Crystal, Space group, Case, Method, Remark, Initial-state As 3d binding-energy shift from the perfect crystal (mean over 3 atoms 3.8 Å from the defect's centre) [eV], Initial-state As 3d binding-energy shift from the perfect crystal (mean over 2 atoms 4.0 Å from the defect's centre) [eV], Initial-state As 3d binding-energy shift from the perfect crystal (mean over 3 atoms 4.4 Å from the defect's centre) [eV]
zinc-blende GaAs, F-43m, "S on As's site next to Sn on Ga's site, charge 0", r²SCAN, such values missed their lab check; one k-point can split like atoms by about 0.3 eV, -0.16, 0.10, -0.03